Computed values

Crystal; Theory; Remark; Rate per path of descending the step by exchange (25 °C) [s⁻¹]; Rate per path of descending the step by exchange (100 °C) [s⁻¹]; Rate per path of descending the step by exchange (250 °C) [s⁻¹]; Rate per path of descending the step by exchange (400 °C) [s⁻¹]
single silver adatom at the B-type step edge, with its triangular microfacet, on hafnium (0001); transition-state theory on RPBE with PBEsol's prefactor; "the same calculation in r2SCAN+rVV10 missed its lab check on barriers; the prefactor is assumed, and may be tenfold off"; 0.00058; 0.71; 2400; 210000
single Bi adatom at a densely packed step edge of Pt(100); transition-state theory on r²SCAN+rVV10; "this method missed its lab check on barriers; the program warned about an electronic state; the prefactor is assumed, and may be tenfold off"; 6.7e-12; 3.4e-07; 0.080; 75
single Mo adatom at an A step (with a square microfacet) of Au(111); transition-state theory on PBEsol with r²SCAN+rVV10's prefactor; "the same calculation in r2SCAN+rVV10 missed its lab check on barriers; the adatom is metastable, as it's lower once it enters or rearranges the surface; the prefactor is assumed, and may be tenfold off; only a scale, as the barrier is under 3 kT"; 1.1e+12; 1.1e+12; 1.2e+12; 1.2e+12
a single Au adatom at an A step (with a square microfacet) of Rh(111); transition-state theory on RPBE with PBEsol's prefactor; "the same calculation in r2SCAN+rVV10 missed its lab check on barriers; the prefactor is assumed, and may be tenfold off"; 0.014; 8.7; 13000; 790000
a single Al adatom at a close-packed step of Ni(100); transition-state theory on r²SCAN+rVV10 with RPBE's prefactor; "this method missed its lab check on barriers; the prefactor is assumed, and may be tenfold off"; 0.25; 120; 150000; 7.7e+06
a single Zr adatom at an A step (with a square microfacet) of Al(111); transition-state theory on r²SCAN+rVV10; "this method missed its lab check on barriers; the adatom is metastable, as it's lower once it enters or rearranges the surface; the prefactor is assumed, and may be tenfold off"; 9e+08; 4.2e+09; 2.5e+10; 6.6e+10
single Ir adatom at an A step (with a square microfacet) of Pd(111); transition-state theory on r²SCAN+rVV10 with PBEsol's prefactor; "this method missed its lab check on barriers; the adatom is metastable, as it's lower once it enters or rearranges the surface; functionals disagree on its spin; the slab's magnetism may be an artefact; the prefactor is assumed, and may be tenfold off; only a scale, as the barrier is under 3 kT"; 9.6e+11; 1.1e+12; 1.4e+12; 1.5e+12
single Hf adatom at a densely packed step edge of Ir(100); transition-state theory on PBEsol with r²SCAN+rVV10's prefactor; "the same calculation in r2SCAN+rVV10 missed its lab check on barriers; the prefactor is assumed, and may be tenfold off"; 2e-16; 8.6e-11; 0.00022; 0.81
single silver adatom at the B-type step edge, with its triangular microfacet, on titanium (0001); transition-state theory on r²SCAN+rVV10 with PBEsol's prefactor; "this method missed its lab check on barriers; the prefactor is assumed, and may be tenfold off"; 410000; 8.4e+06; 2.7e+08; 1.8e+09
stepped Mo(110) with a single Mo adatom and a close-packed step having Cu at every second edge position; transition-state theory on RPBE with r²SCAN+rVV10's prefactor; "the same calculation in r2SCAN+rVV10 missed its lab check on barriers; the adatom is metastable, as it's lower once it enters or rearranges the surface; the added element's arrangement is assumed; the prefactor is assumed, and may be tenfold off"; 45000; 1.5e+06; 8.7e+07; 8.2e+08